Relaxed structures from a DFT study of Hf at the Σ11 (113)[1-10] symmetric tilt grain boundary in fcc Ir

They can include metastable forms and reference structures, such as a clean host or a free molecule. Learned potentials proposed many of the starting structures, and made any amorphous part.

A periodic cell (HfIr107), relaxed in r2SCAN:
108
Lattice="11.5349 0 0 0 11.5349 0 0 0 11.5349" pbc="T T T"
Ir 3.853 0.001 0.001
Hf 7.689 0 0
Ir 1.922 1.922 0
Ir 5.751 1.939 0
Ir 9.629 1.938 0
Ir 7.69 3.835 0.001
Ir 0.024 3.87 0
Ir 3.82 3.87 -0.001
Ir 1.922 5.767 0
Ir 5.769 5.767 0
Ir 9.61 5.767 0
Ir 0.024 7.664 0.001
Ir 3.82 7.665 0
Ir 7.689 7.699 -0.001
Ir 1.922 9.613 0
Ir 5.75 9.596 0.001
Ir 9.628 9.596 0
Ir 1.922 0 1.921
Ir 5.75 0 1.94
Ir 9.63 -0.001 1.94
Ir 0 1.923 1.924
Ir 3.844 1.924 1.924
Ir 7.689 1.939 1.939
Ir 1.922 3.843 1.928
Ir 5.765 3.845 1.924
Ir 9.613 3.845 1.924
Ir 3.846 5.767 1.928
Ir 7.69 5.768 1.921
Ir 11.533 5.767 1.928
Ir 1.922 7.691 1.928
Ir 5.766 7.689 1.924
Ir 9.613 7.689 1.924
Ir 0 9.612 1.924
Ir 3.844 9.611 1.924
Ir 7.69 9.595 1.939
Ir 7.689 -0.001 3.837
Ir 1.922 1.928 3.844
Ir 5.765 1.924 3.845
Ir 9.613 1.923 3.845
Ir 3.846 3.844 3.844
Ir 11.533 3.843 3.844
Ir 1.922 5.767 3.848
Ir 5.761 5.768 3.844
Ir 9.618 5.767 3.844
Ir 3.846 7.691 3.843
Ir 11.533 7.692 3.844
Ir 1.922 9.606 3.844
Ir 5.766 9.611 3.845
Ir 9.613 9.612 3.846
Ir 0.024 0 3.87
Ir 3.82 -0.001 3.87
Ir 7.689 3.87 3.87
Ir 7.69 7.665 3.87
Ir 1.922 0 5.768
Ir 5.769 -0.001 5.767
Ir 9.611 0 5.768
Ir 3.845 1.927 5.768
Ir 7.69 1.921 5.768
Ir 11.533 1.928 5.768
Ir 1.922 3.846 5.768
Ir 5.762 3.844 5.768
Ir 9.618 3.843 5.767
Ir 0.002 5.767 5.767
Ir 3.842 5.768 5.768
Ir 7.689 5.767 5.768
Ir 1.922 7.688 5.768
Ir 5.761 7.691 5.768
Ir 9.617 7.691 5.767
Ir 3.845 9.607 5.768
Ir 7.689 9.613 5.768
Ir 11.534 9.607 5.767
Ir 0.024 0 7.665
Ir 3.82 -0.001 7.665
Ir 7.69 0 7.699
Ir 1.922 1.928 7.691
Ir 5.766 1.923 7.689
Ir 9.613 1.923 7.69
Ir 3.846 3.843 7.692
Ir 11.533 3.843 7.692
Ir 7.689 3.87 7.665
Ir 1.922 5.767 7.687
Ir 5.761 5.768 7.691
Ir 9.618 5.767 7.691
Ir 3.846 7.691 7.692
Ir 7.689 7.665 7.665
Ir 11.533 7.691 7.691
Ir 1.922 9.607 7.691
Ir 5.766 9.612 7.69
Ir 9.614 9.61 7.689
Ir 1.922 0 9.614
Ir 5.749 0 9.595
Ir 9.629 -0.001 9.595
Ir 0 1.924 9.611
Ir 3.844 1.923 9.611
Ir 7.689 1.939 9.596
Ir 1.922 3.843 9.607
Ir 5.766 3.845 9.611
Ir 9.613 3.845 9.611
Ir 3.846 5.767 9.607
Ir 7.689 5.767 9.614
Ir 11.533 5.767 9.607
Ir 1.922 7.691 9.607
Ir 5.766 7.69 9.612
Ir 9.614 7.689 9.611
Ir 0 9.611 9.611
Ir 3.844 9.611 9.611
Ir 7.69 9.596 9.596
Ir 11.526 -0.001 11.534

A periodic cell (HfIr108), relaxed in r2SCAN:
109
Lattice="11.5349 0 0 0 11.5349 0 0 0 11.5349" pbc="T T T"
Ir 7.758 9.619 1.467
Ir 3.78 9.618 1.713
Ir 7.705 1.981 1.84
Ir 7.705 5.725 1.838
Ir 1.938 0.013 1.91
Ir 0.025 1.941 1.902
Ir 3.85 1.951 1.901
Ir 1.935 3.852 1.912
Ir 5.774 3.852 1.905
Ir 9.634 3.852 1.907
Ir 0.024 5.762 1.902
Ir 3.849 5.754 1.901
Ir 1.936 7.691 1.909
Ir 9.606 7.704 1.925
Ir 0.037 9.619 1.894
Ir 9.605 11.533 1.924
Ir 5.808 7.756 1.977
Ir 5.807 11.482 1.978
Ir 0.037 0.031 3.839
Ir 3.781 0.209 3.841
Ir 7.759 0.458 3.839
Ir 1.894 1.957 3.839
Ir 5.737 1.983 3.84
Ir 9.737 1.983 3.838
Ir 0.029 3.851 3.839
Ir 3.838 3.853 3.84
Ir 7.715 3.852 3.839
Ir 1.893 5.746 3.84
Ir 5.736 5.721 3.841
Ir 9.738 5.72 3.84
Ir 7.759 7.244 3.838
Ir 3.779 7.495 3.84
Ir 0.037 7.673 3.839
Ir 1.952 9.619 3.841
Ir 4.979 9.62 3.836
Hf 7.324 9.618 3.844
Ir 9.874 9.619 3.84
Ir 5.807 7.759 5.701
Ir 5.807 11.481 5.703
Ir 1.936 0.013 5.77
Ir 9.605 0 5.754
Ir 0.025 1.942 5.776
Ir 3.849 1.95 5.778
Ir 7.704 1.978 5.84
Ir 1.934 3.852 5.767
Ir 5.775 3.852 5.774
Ir 9.635 3.852 5.773
Ir 7.703 5.723 5.84
Ir 0.025 5.762 5.777
Ir 3.85 5.753 5.778
Ir 1.937 7.69 5.77
Ir 9.604 7.705 5.755
Ir 0.038 9.619 5.784
Ir 3.783 9.62 5.963
Ir 7.76 9.62 6.216
Ir 0.025 0.022 7.697
Ir 3.849 0.024 7.706
Ir 7.704 0.087 7.736
Ir 1.939 1.935 7.689
Ir 5.769 1.941 7.696
Ir 9.635 1.941 7.696
Ir 0.018 3.852 7.694
Ir 3.858 3.852 7.682
Ir 7.701 3.851 7.702
Ir 1.941 5.769 7.689
Ir 5.77 5.762 7.697
Ir 9.634 5.762 7.697
Ir 7.704 7.617 7.735
Ir 0.024 7.682 7.698
Ir 3.85 7.679 7.706
Ir 1.894 9.619 7.712
Ir 5.736 9.619 7.739
Ir 9.74 9.618 7.739
Ir 1.934 0.012 9.607
Ir 5.775 0.017 9.607
Ir 9.635 0.016 9.608
Ir 0.017 1.939 9.607
Ir 3.859 1.927 9.607
Ir 7.702 1.947 9.607
Ir 1.949 3.852 9.607
Ir 5.776 3.852 9.607
Ir 9.622 3.851 9.607
Ir 0.019 5.765 9.607
Ir 3.858 5.777 9.606
Ir 7.701 5.757 9.607
Ir 1.934 7.693 9.606
Ir 5.775 7.687 9.607
Ir 9.634 7.686 9.608
Ir 0.03 9.62 9.607
Ir 3.837 9.618 9.607
Ir 7.716 9.62 9.607
Ir 0.025 0.022 11.516
Ir 3.85 0.023 11.508
Ir 7.703 0.085 11.479
Ir 1.939 1.934 11.525
Ir 5.771 1.942 11.517
Ir 9.634 1.941 11.517
Ir 0.018 3.852 11.52
Ir 3.859 3.853 11.532
Ir 7.703 3.852 11.511
Ir 1.939 5.769 11.525
Ir 5.771 5.761 11.517
Ir 9.635 5.762 11.516
Ir 7.703 7.619 11.479
Ir 0.025 7.681 11.516
Ir 3.849 7.68 11.508
Ir 1.893 9.62 11.5
Ir 5.737 9.621 11.475
Ir 9.738 9.62 11.476

A periodic cell (HfIr153), relaxed in r2SCAN with the first 21 atoms held:
154
Lattice="9.5158 -4.5086 0 0 9.0173 0 0 0 25.7641" pbc="T T T"
Ir 7.477 -2.276 0
Ir 0.68 2.233 0
Ir 3.399 2.233 0
Ir 6.117 2.233 0
Ir 8.836 2.233 0
Ir 2.039 6.741 0
Ir 4.758 6.741 0
Ir 2.039 0.203 1.291
Ir 4.758 0.203 1.291
Ir 7.477 0.203 1.291
Ir 0.68 4.712 1.291
Ir 3.399 4.712 1.291
Ir 6.117 4.712 1.291
Ir 8.836 4.712 1.291
Ir 2.039 0.203 24.473
Ir 4.758 0.203 24.473
Ir 7.477 0.203 24.473
Ir 0.68 4.712 24.473
Ir 3.399 4.712 24.473
Ir 6.117 4.712 24.473
Ir 8.836 4.712 24.473
Ir 6.12 -1.839 2.34
Ir 8.839 -1.838 2.342
Ir 2.042 2.671 2.339
Ir 4.76 2.671 2.34
Ir 7.479 2.671 2.341
Ir 0.682 7.178 2.34
Ir 3.401 7.178 2.341
Ir 0.679 0.622 3.552
Ir 3.397 0.621 3.552
Ir 6.116 0.622 3.551
Ir 8.831 0.622 3.554
Ir 2.039 5.13 3.555
Ir 4.757 5.13 3.554
Ir 7.479 5.131 3.554
Ir 4.757 -1.435 4.69
Ir 7.476 -1.435 4.688
Ir 0.68 3.075 4.689
Ir 3.398 3.073 4.691
Ir 6.116 3.075 4.69
Ir 8.835 3.073 4.687
Ir 2.039 7.582 4.69
Ir 8.838 -3.48 5.859
Ir 2.042 1.029 5.857
Ir 4.758 1.028 5.857
Ir 7.478 1.029 5.86
Ir 0.682 5.537 5.859
Ir 3.4 5.535 5.86
Ir 6.118 5.536 5.858
Ir 3.398 -1.022 7.013
Ir 6.116 -1.022 7.004
Ir 8.833 -1.018 7.011
Ir 2.037 3.485 7.012
Ir 4.758 3.486 7.011
Ir 7.478 3.49 7.01
Ir 0.679 7.996 7.003
Ir 7.478 -3.069 8.181
Ir 0.663 1.441 8.151
Ir 3.4 1.443 8.179
Ir 6.137 1.44 8.151
Ir 8.838 1.44 8.181
Ir 2.038 5.949 8.179
Ir 4.762 5.949 8.18
Ir 2.041 -0.612 9.316
Ir 4.759 -0.612 9.316
Ir 7.476 -0.613 9.326
Ir 0.683 3.897 9.321
Ir 3.4 3.881 9.326
Ir 6.117 3.897 9.321
Ir 8.841 3.895 9.326
Ir 8.838 -2.655 10.532
Ir 6.133 -2.635 10.519
Ir 2.026 1.844 10.517
Ir 4.768 1.845 10.516
Ir 7.471 1.853 10.532
Ir 3.397 6.313 10.503
Ir 0.662 6.381 10.519
Ir 0.693 -0.181 11.591
Ir 3.398 -0.235 11.579
Ir 6.103 -0.181 11.591
Ir 8.838 -0.192 11.59
Ir 2.046 4.324 11.585
Ir 4.751 4.323 11.585
Ir 7.475 4.317 11.589
Ir 4.765 -2.235 12.88
Ir 7.444 -2.228 12.881
Hf 3.401 2.196 12.882
Ir 0.636 2.304 12.88
Ir 6.167 2.305 12.881
Ir 8.874 2.281 12.881
Ir 2.038 6.784 12.88
Ir 0.697 -0.184 14.173
Ir 3.401 -0.238 14.185
Ir 6.106 -0.182 14.173
Ir 8.841 -0.195 14.175
Ir 2.049 4.32 14.178
Ir 4.754 4.322 14.178
Ir 7.478 4.315 14.174
Ir 8.84 -2.657 15.23
Ir 6.135 -2.637 15.243
Ir 2.029 1.844 15.246
Ir 4.77 1.843 15.246
Ir 7.474 1.851 15.23
Ir 0.663 6.379 15.243
Ir 3.399 6.311 15.259
Ir 2.041 -0.613 16.447
Ir 4.759 -0.613 16.447
Ir 7.476 -0.613 16.438
Ir 0.683 3.896 16.443
Ir 3.401 3.88 16.438
Ir 6.118 3.896 16.442
Ir 8.841 3.895 16.437
Ir 7.478 -3.07 17.582
Ir 0.662 1.44 17.611
Ir 3.398 1.443 17.585
Ir 6.136 1.44 17.613
Ir 8.836 1.439 17.581
Ir 2.037 5.949 17.584
Ir 4.761 5.948 17.583
Ir 3.4 -1.023 18.751
Ir 6.118 -1.023 18.76
Ir 8.835 -1.019 18.753
Ir 2.039 3.485 18.752
Ir 4.76 3.485 18.752
Ir 7.48 3.49 18.754
Ir 0.681 7.995 18.759
Ir 8.838 -3.481 19.903
Ir 2.043 1.027 19.906
Ir 4.758 1.028 19.906
Ir 7.478 1.028 19.904
Ir 0.682 5.536 19.905
Ir 3.4 5.534 19.903
Ir 6.119 5.535 19.904
Ir 4.76 -1.437 21.074
Ir 7.479 -1.437 21.076
Ir 0.683 3.073 21.074
Ir 3.401 3.071 21.072
Ir 6.119 3.073 21.074
Ir 8.838 3.072 21.076
Ir 2.042 7.581 21.074
Ir 0.68 0.62 22.212
Ir 3.4 0.621 22.212
Ir 6.119 0.621 22.211
Ir 8.834 0.621 22.209
Ir 2.041 5.128 22.208
Ir 4.758 5.129 22.209
Ir 7.481 5.13 22.209
Ir 6.12 -1.839 23.423
Ir 8.839 -1.837 23.423
Ir 2.041 2.671 23.424
Ir 4.76 2.671 23.424
Ir 7.478 2.671 23.423
Ir 0.681 7.178 23.424
Ir 3.401 7.179 23.422

A periodic cell (HfIr153), relaxed in r2SCAN with the first 21 atoms held:
154
Lattice="9.5158 -4.5086 0 0 9.0173 0 0 0 25.7641" pbc="T T T"
Ir 7.477 -2.276 0
Ir 0.68 2.233 0
Ir 3.399 2.233 0
Ir 6.117 2.233 0
Ir 8.836 2.233 0
Ir 2.039 6.741 0
Ir 4.758 6.741 0
Ir 2.039 0.203 1.291
Ir 4.758 0.203 1.291
Ir 7.477 0.203 1.291
Ir 0.68 4.712 1.291
Ir 3.399 4.712 1.291
Ir 6.117 4.712 1.291
Ir 8.836 4.712 1.291
Ir 2.039 0.203 24.473
Ir 4.758 0.203 24.473
Ir 7.477 0.203 24.473
Ir 0.68 4.712 24.473
Ir 3.399 4.712 24.473
Ir 6.117 4.712 24.473
Ir 8.836 4.712 24.473
Ir 6.121 -1.836 2.346
Ir 8.839 -1.839 2.337
Ir 2.042 2.67 2.339
Ir 4.761 2.669 2.337
Ir 7.477 2.672 2.346
Ir 0.681 7.179 2.341
Ir 3.402 7.178 2.341
Ir 0.68 0.621 3.553
Ir 3.396 0.621 3.554
Ir 6.116 0.621 3.552
Ir 8.836 0.622 3.553
Ir 2.038 5.129 3.556
Ir 4.756 5.129 3.553
Ir 7.477 5.129 3.551
Ir 4.756 -1.435 4.689
Ir 7.479 -1.435 4.692
Ir 0.682 3.074 4.689
Ir 3.394 3.074 4.688
Ir 6.113 3.074 4.692
Ir 8.836 3.073 4.689
Ir 2.039 7.581 4.691
Ir 8.84 -3.479 5.856
Ir 2.041 1.029 5.864
Ir 4.756 1.028 5.856
Ir 7.478 1.03 5.858
Ir 0.681 5.535 5.863
Ir 3.401 5.536 5.863
Ir 6.119 5.539 5.857
Ir 3.398 -1.024 7.01
Ir 6.114 -1.022 7.006
Ir 8.816 -1.025 6.986
Ir 2.038 3.492 7.02
Ir 4.776 3.484 6.985
Ir 7.478 3.486 7.005
Ir 0.677 7.993 7.01
Ir 7.478 -3.068 8.184
Ir 0.684 1.447 8.18
Ir 3.396 1.447 8.181
Ir 6.118 1.441 8.184
Ir 8.839 1.443 8.184
Ir 2.041 5.948 8.194
Ir 4.758 5.951 8.185
Ir 2.041 -0.643 9.313
Ir 4.765 -0.588 9.303
Ir 7.477 -0.609 9.314
Ir 0.679 3.891 9.31
Ir 3.402 3.891 9.31
Ir 6.12 3.899 9.315
Ir 8.832 3.921 9.303
Ir 6.118 -2.663 10.537
Ir 8.845 -2.654 10.531
Ir 2.038 1.829 10.537
Ir 7.474 1.845 10.537
Ir 4.747 1.854 10.531
Ir 0.663 6.37 10.53
Ir 3.412 6.37 10.529
Ir 0.68 -0.197 11.588
Ir 3.398 -0.198 11.59
Ir 6.087 -0.195 11.587
Ir 8.805 -0.214 11.584
Ir 4.788 4.295 11.583
Ir 7.506 4.313 11.587
Hf 2.039 4.313 11.676
Ir 4.753 -2.237 12.876
Ir 7.47 -2.228 12.883
Ir 0.635 2.248 12.886
Ir 3.448 2.248 12.886
Ir 6.129 2.281 12.883
Ir 8.846 2.271 12.876
Ir 2.042 6.836 12.901
Ir 0.68 -0.199 14.189
Ir 3.404 -0.199 14.19
Ir 6.113 -0.204 14.173
Ir 8.852 -0.198 14.172
Ir 4.746 4.311 14.171
Ir 7.485 4.305 14.173
Ir 2.041 4.347 14.25
Ir 6.118 -2.667 15.224
Ir 8.837 -2.662 15.235
Ir 2.039 1.848 15.219
Ir 4.758 1.847 15.235
Ir 7.477 1.841 15.223
Ir 0.675 6.355 15.238
Ir 3.404 6.355 15.24
Ir 4.764 -0.614 16.448
Ir 7.475 -0.614 16.438
Ir 6.122 3.895 16.439
Ir 8.834 3.895 16.448
Ir 2.041 -0.614 16.452
Ir 0.664 3.879 16.476
Ir 3.419 3.88 16.476
Ir 7.473 -3.065 17.584
Ir 0.678 1.437 17.584
Ir 3.4 1.437 17.583
Ir 6.122 1.443 17.585
Ir 8.834 1.441 17.581
Ir 2.039 5.947 17.586
Ir 4.761 5.95 17.582
Ir 3.4 -1.024 18.754
Ir 6.119 -1.022 18.753
Ir 8.833 -1.023 18.755
Ir 2.04 3.484 18.759
Ir 4.762 3.486 18.755
Ir 7.477 3.487 18.753
Ir 0.68 7.994 18.754
Ir 8.837 -3.482 19.903
Ir 2.041 1.025 19.904
Ir 4.761 1.026 19.904
Ir 7.479 1.027 19.906
Ir 0.681 5.535 19.905
Ir 3.401 5.535 19.905
Ir 6.119 5.535 19.905
Ir 4.761 -1.437 21.073
Ir 7.479 -1.437 21.074
Ir 0.681 3.071 21.076
Ir 3.402 3.071 21.075
Ir 6.119 3.072 21.074
Ir 8.837 3.071 21.073
Ir 2.041 7.58 21.074
Ir 0.68 0.62 22.209
Ir 3.4 0.62 22.209
Ir 6.118 0.619 22.21
Ir 8.837 0.62 22.21
Ir 2.04 5.129 22.21
Ir 4.759 5.129 22.21
Ir 7.478 5.129 22.21
Ir 6.119 -1.839 23.427
Ir 8.838 -1.838 23.424
Ir 2.041 2.67 23.423
Ir 4.76 2.67 23.424
Ir 7.479 2.67 23.428
Ir 0.681 7.179 23.423
Ir 3.4 7.179 23.423

A periodic cell (HfIr153), relaxed in r2SCAN with the first 21 atoms held:
154
Lattice="9.5158 -4.5086 0 0 9.0173 0 0 0 25.7641" pbc="T T T"
Ir 7.477 -2.276 0
Ir 0.68 2.233 0
Ir 3.399 2.233 0
Ir 6.117 2.233 0
Ir 8.836 2.233 0
Ir 2.039 6.741 0
Ir 4.758 6.741 0
Ir 2.039 0.203 1.291
Ir 4.758 0.203 1.291
Ir 7.477 0.203 1.291
Ir 0.68 4.712 1.291
Ir 3.399 4.712 1.291
Ir 6.117 4.712 1.291
Ir 8.836 4.712 1.291
Ir 2.039 0.203 24.473
Ir 4.758 0.203 24.473
Ir 7.477 0.203 24.473
Ir 0.68 4.712 24.473
Ir 3.399 4.712 24.473
Ir 6.117 4.712 24.473
Ir 8.836 4.712 24.473
Ir 6.118 -1.839 2.337
Ir 8.839 -1.838 2.34
Ir 2.042 2.669 2.341
Ir 4.76 2.67 2.341
Ir 7.481 2.669 2.337
Ir 0.683 7.178 2.341
Ir 3.4 7.178 2.341
Ir 0.679 0.621 3.553
Ir 3.396 0.621 3.553
Ir 6.115 0.621 3.554
Ir 8.836 0.62 3.553
Ir 2.038 5.129 3.555
Ir 4.757 5.128 3.554
Ir 7.477 5.129 3.554
Ir 4.756 -1.436 4.687
Ir 7.474 -1.434 4.689
Ir 0.679 3.071 4.692
Ir 3.398 3.072 4.692
Ir 6.118 3.075 4.688
Ir 8.836 3.072 4.687
Ir 2.038 7.581 4.696
Ir 8.819 -3.486 5.834
Ir 4.776 1.023 5.836
Ir 2.041 1.029 5.864
Ir 7.479 1.026 5.86
Ir 0.678 5.535 5.862
Ir 3.402 5.534 5.862
Ir 6.117 5.535 5.861
Ir 3.397 -1.018 7.01
Ir 6.118 -1.024 7.017
Ir 8.834 -1.023 7.013
Ir 2.037 3.484 7.02
Ir 4.756 3.486 7.013
Ir 7.473 3.485 7.017
Ir 0.677 8 7.01
Ir 7.48 -3.067 8.186
Ir 0.672 1.437 8.167
Ir 3.408 1.436 8.167
Ir 6.116 1.441 8.187
Ir 8.826 1.463 8.174
Ir 2.041 5.926 8.17
Ir 4.769 5.972 8.174
Ir 2.04 -0.634 9.321
Ir 4.749 -0.606 9.328
Ir 7.476 -0.614 9.327
Ir 0.667 3.901 9.312
Ir 3.412 3.899 9.313
Ir 6.12 3.894 9.327
Ir 8.846 3.903 9.329
Ir 6.078 -2.666 10.545
Ir 8.809 -2.671 10.539
Ir 4.781 1.837 10.539
Ir 7.511 1.843 10.545
Ir 0.681 6.348 10.538
Ir 3.391 6.347 10.539
Hf 2.037 1.849 10.559
Ir 0.662 -0.229 11.598
Ir 3.415 -0.229 11.598
Ir 6.119 -0.204 11.594
Ir 8.846 -0.215 11.591
Ir 2.038 4.335 11.602
Ir 4.747 4.293 11.592
Ir 7.473 4.305 11.594
Ir 7.483 -2.233 12.888
Ir 8.827 2.236 12.911
Ir 0.675 2.298 12.929
Ir 3.408 2.298 12.928
Ir 6.116 2.275 12.889
Ir 4.773 6.748 12.911
Ir 2.042 6.817 12.905
Ir 0.674 -0.193 14.174
Ir 3.409 -0.193 14.174
Ir 6.121 -0.203 14.175
Ir 8.831 -0.197 14.179
Ir 2.041 4.302 14.185
Ir 4.768 4.312 14.179
Ir 7.478 4.306 14.175
Ir 6.119 -2.668 15.239
Ir 2.039 1.84 15.229
Ir 7.476 1.84 15.238
Ir 0.681 6.352 15.228
Ir 3.398 6.352 15.227
Ir 8.823 -2.675 15.256
Ir 4.772 1.833 15.255
Ir 2.041 -0.62 16.445
Ir 4.761 -0.622 16.448
Ir 7.478 -0.618 16.449
Ir 0.681 3.889 16.449
Ir 3.4 3.889 16.449
Ir 6.12 3.891 16.449
Ir 8.837 3.887 16.447
Ir 7.477 -3.07 17.585
Ir 0.68 1.436 17.585
Ir 3.399 1.436 17.584
Ir 6.118 1.439 17.586
Ir 8.838 1.437 17.586
Ir 2.04 5.947 17.584
Ir 4.757 5.946 17.585
Ir 3.399 -1.024 18.753
Ir 6.118 -1.024 18.755
Ir 8.837 -1.025 18.755
Ir 2.04 3.484 18.752
Ir 4.758 3.483 18.754
Ir 7.477 3.484 18.755
Ir 0.681 7.993 18.752
Ir 8.838 -3.484 19.907
Ir 2.041 1.025 19.904
Ir 4.76 1.024 19.907
Ir 7.478 1.025 19.903
Ir 0.681 5.533 19.904
Ir 3.402 5.533 19.903
Ir 6.12 5.535 19.902
Ir 4.76 -1.44 21.073
Ir 7.479 -1.439 21.073
Ir 0.683 3.07 21.073
Ir 3.4 3.07 21.073
Ir 6.12 3.071 21.074
Ir 8.839 3.069 21.073
Ir 2.042 7.579 21.072
Ir 0.68 0.619 22.21
Ir 3.4 0.619 22.21
Ir 6.118 0.619 22.208
Ir 8.838 0.619 22.211
Ir 2.039 5.128 22.209
Ir 4.758 5.127 22.21
Ir 7.477 5.128 22.208
Ir 6.119 -1.838 23.424
Ir 8.839 -1.838 23.424
Ir 2.042 2.67 23.424
Ir 4.76 2.67 23.423
Ir 7.48 2.67 23.424
Ir 0.682 7.178 23.424
Ir 3.4 7.178 23.423

A periodic cell (HfIr153), relaxed in r2SCAN with the first 21 atoms held:
154
Lattice="9.5158 -4.5086 0 0 9.0173 0 0 0 25.7641" pbc="T T T"
Ir 7.477 -2.276 0
Ir 0.68 2.233 0
Ir 3.399 2.233 0
Ir 6.117 2.233 0
Ir 8.836 2.233 0
Ir 2.039 6.741 0
Ir 4.758 6.741 0
Ir 2.039 0.203 1.291
Ir 4.758 0.203 1.291
Ir 7.477 0.203 1.291
Ir 0.68 4.712 1.291
Ir 3.399 4.712 1.291
Ir 6.117 4.712 1.291
Ir 8.836 4.712 1.291
Ir 2.039 0.203 24.473
Ir 4.758 0.203 24.473
Ir 7.477 0.203 24.473
Ir 0.68 4.712 24.473
Ir 3.399 4.712 24.473
Ir 6.117 4.712 24.473
Ir 8.836 4.712 24.473
Ir 6.119 -1.838 2.34
Ir 8.84 -1.838 2.341
Ir 2.043 2.671 2.339
Ir 4.758 2.671 2.338
Ir 7.478 2.67 2.341
Ir 0.683 7.18 2.34
Ir 3.401 7.179 2.34
Ir 0.681 0.623 3.551
Ir 3.398 0.622 3.559
Ir 6.114 0.623 3.552
Ir 8.834 0.628 3.554
Ir 2.038 5.13 3.557
Ir 4.757 5.131 3.557
Ir 7.477 5.136 3.554
Ir 4.758 -1.434 4.692
Ir 7.475 -1.433 4.691
Ir 0.662 3.075 4.664
Ir 3.398 3.08 4.692
Ir 6.133 3.074 4.664
Ir 8.837 3.075 4.691
Ir 2.038 7.583 4.692
Ir 8.838 -3.476 5.865
Ir 2.043 1.036 5.863
Ir 4.757 1.037 5.863
Ir 7.478 1.033 5.866
Ir 0.682 5.543 5.864
Ir 3.4 5.536 5.872
Ir 6.119 5.543 5.865
Ir 3.397 -1.05 7.001
Ir 6.127 -0.988 6.999
Ir 8.836 -1.015 7.01
Ir 2.026 3.485 6.999
Ir 4.769 3.485 6.998
Ir 7.475 3.493 7.01
Ir 0.668 8.03 7
Ir 7.48 -3.06 8.187
Ir 3.401 1.424 8.186
Ir 8.837 1.449 8.187
Ir 0.69 1.457 8.19
Ir 6.109 1.457 8.191
Ir 2.033 5.966 8.182
Ir 4.768 5.966 8.182
Ir 2.043 -0.609 9.33
Ir 4.758 -0.61 9.329
Ir 7.444 -0.612 9.324
Ir 0.654 3.899 9.323
Hf 3.399 3.901 9.348
Ir 6.146 3.9 9.322
Ir 8.872 3.896 9.325
Ir 6.111 -2.676 10.535
Ir 8.836 -2.666 10.54
Ir 7.473 1.841 10.539
Ir 0.684 6.342 10.535
Ir 2.025 1.842 10.567
Ir 4.769 1.842 10.566
Ir 3.398 6.374 10.564
Ir 0.672 -0.226 11.608
Ir 3.398 -0.16 11.617
Ir 6.125 -0.226 11.607
Ir 8.824 -0.201 11.593
Ir 1.997 4.331 11.626
Ir 4.802 4.333 11.627
Ir 7.489 4.307 11.594
Ir 4.762 -2.227 12.888
Ir 7.475 -2.225 12.884
Ir 0.676 2.28 12.895
Ir 3.402 2.29 12.873
Ir 6.126 2.28 12.895
Ir 8.843 2.283 12.884
Ir 2.041 6.789 12.889
Ir 0.681 -0.199 14.185
Ir 3.4 -0.206 14.186
Ir 6.121 -0.199 14.184
Ir 8.84 -0.2 14.181
Ir 2.049 4.301 14.205
Ir 4.752 4.3 14.205
Ir 7.477 4.309 14.181
Ir 6.119 -2.669 15.236
Ir 8.834 -2.668 15.229
Ir 2.038 1.84 15.233
Ir 4.76 1.84 15.233
Ir 7.48 1.841 15.229
Ir 0.679 6.349 15.236
Ir 3.399 6.351 15.231
Ir 2.04 -0.617 16.447
Ir 4.76 -0.617 16.447
Ir 7.479 -0.617 16.448
Ir 8.837 3.892 16.449
Ir 0.678 3.891 16.451
Ir 3.4 3.891 16.459
Ir 6.121 3.89 16.45
Ir 7.477 -3.069 17.585
Ir 0.679 1.44 17.583
Ir 3.398 1.438 17.584
Ir 6.118 1.44 17.583
Ir 8.836 1.439 17.585
Ir 2.038 5.949 17.586
Ir 4.759 5.95 17.585
Ir 3.399 -1.023 18.755
Ir 6.118 -1.024 18.754
Ir 8.837 -1.025 18.756
Ir 2.04 3.484 18.754
Ir 4.758 3.485 18.753
Ir 7.477 3.484 18.756
Ir 0.68 7.993 18.754
Ir 8.838 -3.482 19.903
Ir 2.041 1.027 19.904
Ir 4.76 1.026 19.904
Ir 7.478 1.027 19.903
Ir 0.682 5.534 19.904
Ir 3.4 5.535 19.904
Ir 6.119 5.535 19.904
Ir 4.76 -1.437 21.072
Ir 7.479 -1.437 21.075
Ir 0.681 3.071 21.075
Ir 3.4 3.071 21.074
Ir 6.121 3.071 21.075
Ir 8.838 3.071 21.075
Ir 2.041 7.58 21.072
Ir 0.68 0.62 22.21
Ir 3.399 0.619 22.209
Ir 6.119 0.62 22.21
Ir 8.837 0.62 22.209
Ir 2.04 5.128 22.21
Ir 4.759 5.128 22.21
Ir 7.477 5.129 22.209
Ir 6.118 -1.838 23.422
Ir 8.838 -1.839 23.425
Ir 2.041 2.67 23.423
Ir 4.76 2.67 23.423
Ir 7.479 2.67 23.426
Ir 0.683 7.18 23.421
Ir 3.4 7.178 23.424
